[LAK on r2SCAN+rVV10 geometries] 2H-MoSe2:Te (P63/mmc, [Te] = 3.2×10²⁰ cm⁻³, 1% of Se sites), layered bulk, neutral dopants in a periodic supercell, undoped r2SCAN+rVV10 lattice parameters, without SOC (remark: the same calculation in HSE06 missed its lab check): computed doping-induced band gap change between the host-like band edges = -0.007 eV
[r2SCAN] InSb (F-43m) with Bi on 6.25% of the Sb sites (9.0×10²⁰ cm⁻³), periodic array of neutral dopants, at the undoped r2SCAN+rVV10 lattice, no spin-orbit coupling (remark: the same calculation in HSE06 missed its lab check): computed doping-induced band gap change between the host-like band edges = -0.079 eV
[r2SCAN] anatase TiO2 (I41/amd) with Hf at 1.56% of the Ti positions and a dopant density of 4.6 × 10²⁰ /cm³, periodically repeated neutral dopants, lattice constants fixed at the undoped r2SCAN values, no SOC (remark: the same calculation in HSE06 missed its lab check): computed doping-induced band gap change between the host-like band edges = 0.017 eV
[r2SCAN] B-substituted GaN (P63mc, Ga-site dopant fraction 2.78%, dopant concentration 1.2×10²¹ cm⁻³), periodically repeated neutral dopants, lattice constants fixed at the undoped r2SCAN values, no SOC (remark: the same calculation in HSE06 missed its lab check): computed doping-induced band gap change between the host-like band edges = -0.053 eV
[LAK on r2SCAN geometries] bulk AlSb (F-43m) in which 3.12% of the aluminum sites are occupied by germanium (impurity density 5.4×10²⁰ cm⁻³), periodic doping, neutral charge state, lattice vectors held at pristine r2SCAN+rVV10 values, SOC off (remark: not checked against measurements): computed doping-induced band gap change between the host-like band edges = 0.029 eV
[LAK on r2SCAN geometries] BAs (F-43m) with Si on 1.56% of the B sites (5.7×10²⁰ cm⁻³), periodic array of neutral dopants, at the undoped r2SCAN lattice, no spin-orbit coupling (remark: the same calculation in HSE06 missed its lab check): computed doping-induced band gap change between the host-like band edges = -0.047 eV
[LAK on r2SCAN+rVV10 geometries] 2H-WSe2:Te (P63/mmc, [Te] = 3.2×10²⁰ cm⁻³, 1% of Se sites), layered bulk, neutral dopants in a periodic supercell, undoped r2SCAN+rVV10 lattice parameters, without SOC (remark: the same calculation in HSE06 missed its lab check): computed doping-induced band gap change between the host-like band edges = -0.007 eV
[LAK on r2SCAN geometries] monoclinic Ga2O3 (β phase, C2/m) with a substitutional Ce density of 6.3×10²⁰/cm³ (1.67% of the Ga lattice sites), periodic supercell, dopant charge state q = 0, site next to 6 O, undoped r2SCAN cell parameters, SOC not included (remark: the same calculation in HSE06 missed its lab check; dopant states pin the Fermi level, so the carrier count is an estimate): computed doping-induced band gap change between the host-like band edges = 0.077 eV
[HSE06 on r2SCAN geometries] Ta_Ge-doped rutile-type GeO2 (P42/mnm) at 6.25% Ge-site occupancy (2.2×10^21 cm^-3), periodically repeated neutral dopants, lattice constants fixed at the undoped r2SCAN values, no SOC (remark: this method missed its lab check; other states lie between the host-like edges): computed doping-induced band gap change between the host-like band edges = 0.305 eV
[r2SCAN] Sb:MgZnO2 (Pmc2₁) at [Sb] = 6.6×10²⁰ cm⁻³, i.e. 3.12% of the Zn sites, ordered alloy, neutral dopant supercell, cell not relaxed after doping (undoped r2SCAN lattice), m site, no spin-orbit (remark: the same calculation in HSE06 missed its lab check; another form is close in energy, and other methods may prefer it): computed doping-induced band gap change between the host-like band edges = 0.241 eV
[TASK on r2SCAN geometries] F-doped cubic SrTiO3 (Pm-3m) with 2.08% of the O sites substituted (1.0×10²¹ cm⁻³), periodically repeated neutral dopants, lattice constants fixed at the undoped r2SCAN values, no SOC (remark: the same calculation in HSE06 missed its lab check; forms that distort the whole host were lower): computed doping-induced band gap change between the host-like band edges = 0.151 eV
[HSE06 on r2SCAN geometries] S-doped cubic BN (F-43m) with 3.12% of the N sites substituted (2.7×10²¹ cm⁻³), periodically repeated neutral dopants, lattice constants fixed at the undoped r2SCAN values, no SOC (remark: this method missed its lab check): computed doping-induced band gap change between the host-like band edges = -0.356 eV
[LAK on r2SCAN geometries] Sc-doped InGaZnO4 (R3m, 6.25% of Ga sites, 7.7×10²⁰ cm⁻³), crystalline, separate Ga and Zn layers, periodic dopants (q = 0), undoped r2SCAN cell, w/o SOC (remark: the same calculation in HSE06 missed its lab check): computed doping-induced band gap change between the host-like band edges = 0.075 eV
[TASK on r2SCAN+rVV10 geometries] 2H-MoTe2 (P63/mmc) with O on 6.25% of the Te sites (1.6×10²¹ cm⁻³), bulk layered crystal, periodic array of neutral dopants, at the undoped r2SCAN+rVV10 lattice, no spin-orbit coupling (remark: the same calculation in HSE06 missed its lab check; other states lie between the host-like edges): computed doping-induced band gap change between the host-like band edges = -0.250 eV
[r2SCAN] bulk InSb (F-43m) in which 6.25% of the antimony sites are occupied by tellurium (impurity density 9.0×10²⁰ cm⁻³), periodic doping, neutral charge state, lattice vectors held at pristine r2SCAN+rVV10 values, SOC off (remark: the same calculation in HSE06 missed its lab check): computed doping-induced band gap change between the host-like band edges = -0.004 eV
[r2SCAN] Sb-doped cubic SrTiO3 (Pm-3m) with 12.5% of the Ti sites substituted (2.1×10²¹ cm⁻³), periodically repeated neutral dopants, lattice constants fixed at the undoped r2SCAN values, no SOC (remark: the same calculation in HSE06 missed its lab check; forms that distort the whole host were lower): computed doping-induced band gap change between the host-like band edges = 0.391 eV
[r2SCAN] InAs (F-43m) at 6.25% Sn occupancy of the As site (1.1×10²¹ Sn atoms per cm³), periodic doping, neutral charge state, lattice vectors held at pristine r2SCAN+rVV10 values, SOC off (remark: the same calculation in HSE06 missed its lab check): computed doping-induced band gap change between the host-like band edges = -0.097 eV
[TASK on r2SCAN geometries] Bi-substituted 4H-SiC (P63mc, dopant concentration 3.8×10²⁰ cm⁻³, 0.781% of Si positions), neutral dopant in a periodic supercell, quasi-cubic site with 4 C neighbors, undoped r2SCAN lattice parameters, 3m site symmetry, without SOC (remark: not checked against measurements; another form is close in energy, and other methods may prefer it): computed doping-induced band gap change between the host-like band edges = 0.005 eV
[TASK on r2SCAN geometries] bulk CdTe (F-43m) in which 6.25% of the tellurium sites are occupied by bromine (impurity density 9.0×10²⁰ cm⁻³), periodic doping, neutral charge state, lattice vectors held at pristine r2SCAN+rVV10 values, SOC off (remark: the same calculation in HSE06 missed its lab check): computed doping-induced band gap change between the host-like band edges = -0.102 eV
[TASK on r2SCAN geometries] bulk GaAs (F-43m) in which 1.56% of the gallium sites are occupied by boron (impurity density 3.4×10²⁰ cm⁻³), periodically repeated neutral dopants, lattice constants fixed at the undoped r2SCAN values, no SOC (remark: the same calculation in HSE06 missed its lab check): computed doping-induced band gap change between the host-like band edges = -0.082 eV
[r2SCAN] bulk GaAs (F-43m) in which 3.12% of the gallium sites are occupied by hafnium (impurity density 6.9×10²⁰ cm⁻³), periodically repeated neutral dopants, lattice constants fixed at the undoped r2SCAN values, no SOC (remark: the same calculation in HSE06 missed its lab check; dopant states pin the Fermi level, so the carrier count is an estimate): computed doping-induced band gap change between the host-like band edges = 0.148 eV
[TASK on r2SCAN geometries] Al:MgZnO2 (Pmc2₁) at [Al] = 6.6×10²⁰ cm⁻³, i.e. 3.12% of the Mg sites, ordered alloy, periodic dopants in charge state q = 0, undoped lattice parameters from r2SCAN, w/o SOC (remark: the same calculation in HSE06 missed its lab check): computed doping-induced band gap change between the host-like band edges = -0.082 eV
[TASK on r2SCAN geometries] Y-doped cubic SrTiO3 (Pm-3m) with 6.25% of the Sr sites substituted (1.0×10²¹ cm⁻³), periodically repeated neutral dopants, lattice constants fixed at the undoped r2SCAN values, no SOC (remark: the same calculation in HSE06 missed its lab check; forms that distort the whole host were lower): computed doping-induced band gap change between the host-like band edges = 0.118 eV
[LAK on r2SCAN geometries] bulk GaP (F-43m) in which 1.56% of the phosphorus sites are occupied by tellurium (impurity density 3.9×10²⁰ cm⁻³), periodically repeated neutral dopants, lattice constants fixed at the undoped r2SCAN values, no SOC (remark: the same calculation in HSE06 missed its lab check): computed doping-induced band gap change between the host-like band edges = -0.023 eV